Mg2Cd2STe3 [Pmm2, #25]
functional: rVV10+SOC
formation energy per atom: -0.7 eV/atom

In2GaAl3As4Sb2 [Cm, #8]
functional: HSE06
remark: doubtful: it includes the strain energy of another functional's geometry
excess enthalpy over a mechanical mixture of Cm In3Al3As4Sb2 and Cm Ga3Al3As4Sb2: 21.38 meV per atom

niobium molybdenum nitride Nb2Mo3N5 [P-6m2, #187]
functional: PBEsol
compression modulus: 361 GPa

niobium titanium tungsten silicide NbTiWSi6 [P2, #3]
functional: PET-OMAD-S (machine-learned potential)
average volume per atom: 14 A^3/atom